DFT results

Within r²SCAN, Ca2Rh3Zn (R-3m) is found to have a mass density of 7.133 g/cm3, an avg. NN distance r_NN of 2.737 Å, a unit-cell edge length a of 5.433 Å, a cell parameter along the c axis of 12.41 Å and a mean distance between the calcium site and the 16 closest atoms of 3.149 Å. Ti5TaAl2C4 (P3m1, No. 156) was studied in SevenNet-l3i5 (machine-learned potential), where its formation enthalpy equals -0.8 eV atom⁻¹.